| formula | symmetry | theory | lowest plasma frequency of any direction [eV] | highest plasma frequency of any direction [eV] | plasma frequency along a [eV] | plasma frequency along b [eV] | plasma frequency along c [eV] | root-mean-square Fermi velocity [10⁵ m/s] |
|---|---|---|---|---|---|---|---|---|
| tetragonal Fe3Si4B | I4/mcm | r2SCAN meta-GGA | 1.42 | 2.59 | 2.59 | 2.59 | 1.42 | 2.92 |